DFT results

Crystal; Space group; System; Theory; Remark; Formation enthalpy [eV]
Mo₁₃Ta₂; #2; V_Mo× (site 4 of 7), molybdenum-rich, 30 atoms/cell; r2SCAN+rVV10; doubtful: it includes the strain energy of another functional's geometry; 3.8
Nb₂TiGe₂; #127; V_Ti×, 30-atom supercell, referenced to the pure elements; DFT-LDA; doubtful: it includes the strain energy of another functional's geometry; 3.2
Mn₂SCl₂; #12; Cl_S×, 30-atom supercell, referenced to the pure elements; DFT-LDA; doubtful: it includes the strain energy of another functional's geometry; 0.5
SrCuMnSe3; Cmcm; neutral Se interstitial, 36-atom cell, from the pure elements; r2SCAN+rVV10; doubtful: it includes the strain energy of another functional's geometry; 1.2
SnGeO₂; #129; Hᵢ×, 32-atom supercell, referenced to the pure elements; r2SCAN+rVV10; doubtful; 1.2
Pd₂La₂Mg; #127; Heᵢ×, 30-atom supercell, referenced to the pure elements; DFT (PBEsol); -; 1.3
MoTi₂ZrN₂; #10; Hᵢ×, 24-atom supercell, referenced to the pure elements; r2SCAN+SOC; -; -0.4
GaAlSb2; C222; neutral Ga-on-Al antisite (site 1 of 2), 24-atom cell, from the pure elements; PET-OMat-S (machine-learned potential); -; 0.0
Al₄Ir₃; #166; V_Al× (11-fold site), aluminum-rich, 28 atoms/cell; rev-vdW-DF2; doubtful: it includes the strain energy of another functional's geometry; 3.7
Mn₆MgP₄; #187; Mg_P× (6-fold site), 33-atom supercell, referenced to the pure elements; r2SCAN+rVV10; -; 3.4
YLa₃Sb₄; #65; Oᵢ×, 32-atom supercell, referenced to the pure elements; r2SCAN meta-GGA; -; -2.6
Al₅Rh₄Ti; #123; V_Ti×, 40-atom supercell, referenced to the pure elements; r2SCAN+SOC; doubtful: it includes the strain energy of another functional's geometry; 2.2
MgCoCuO4; Imma; neutral Co vacancy, 28-atom cell, from the pure elements; r2SCAN meta-GGA; -; 6.3
Ga₆Fe₆Mn; #71; V_Fe× (site 2 of 2), 26-atom supercell, referenced to the pure elements; r2SCAN meta-GGA; -; 1.8
InNa₃P₂O₈; #12; V_Na× (6-fold site), 42-atom supercell, referenced to the pure elements; r2SCAN meta-GGA; -; 5.2
Sn2Ge5Se3Te4; P1; neutral Se vacancy (4-fold site), 28-atom cell, from the pure elements; mBEEF; doubtful: it includes the strain energy of another functional's geometry; 1.6
HfTeH₂; #160; V_H× (site 2 of 2), 64-atom supercell, referenced to the pure elements; r2SCAN meta-GGA; -; 0.3
potassium manganese chloride; #140; V_Mn×, 30-atom supercell, referenced to the pure elements; r2SCAN meta-GGA; doubtful: it includes the strain energy of another functional's geometry; 3.7
Pt₂MgSrSi₂; #164; V_Sr×, 54-atom supercell, referenced to the pure elements; OFR2; doubtful: it includes the strain energy of another functional's geometry; 3.8
FeLaSi₃; #107; V_Fe×, 25-atom supercell, referenced to the pure elements; WC; doubtful: it includes the strain energy of another functional's geometry; 2.1
MgCuP; F-43m; neutral Cu-on-Mg antisite, 24-atom cell, from the pure elements; SCAN; doubtful: it includes the strain energy of another functional's geometry; 1.4
Pt₃RhCa₂; #166; V_Rh×, 24-atom supercell, referenced to the pure elements; HSE06 hybrid DFT; doubtful: it includes the strain energy of another functional's geometry; 1.6
Sn₃PdLa₄; #25; V_Sn× (site 3 of 3), 32-atom supercell, referenced to the pure elements; r2SCAN+SOC; doubtful: it includes the strain energy of another functional's geometry; 2.2
Pb8Se3Te5; Pmm2; neutral Se vacancy (site 3 of 3), 32-atom cell, from the pure elements; r2SCAN meta-GGA; -; 2.6